DFT results

Within rev-vdW-DF2, the band of the symmetric C-H stretch of CH3 bonded to C (2 modes per cell) at the reacting site after the step O-H* + Ru(EtCp)(dmpd) → O-Ru(dmpd)* + EtCpH (dmpd = 2,4-dimethylpentadienyl) on hydroxylated α-cristobalite SiO2(101) (single silanols, 4.9 OH/nm²) (1.6 nm² cell) (remark: such values missed their lab check in r2SCAN+rVV10; the product may have lower forms) is found to have an intensity-weighted mean harmonic frequency of 2932 cm-1.